trigonal Ta2CaO6 [P-31m] / DFT (r2SCAN) / maximum zone-center phonon frequency without the nonanalytic correction: 760 cm-1
monoclinic Pb2BrF3 [C2/m] / DFT (r2SCAN) / maximum zone-center phonon frequency without the nonanalytic correction: 387 cm-1 / Raman scattering efficiency of the strongest peak in the 120–400 cm⁻¹ range: 36.5 10⁻⁹ per cm and steradian / total Raman dS/dΩ (non-LO modes, 120–400 cm⁻¹): 151.5 10⁻⁹ per cm and steradian / integrated intensity of the strongest Raman peak between 120 and 400 cm⁻¹ relative to the whole spectrum: 7 %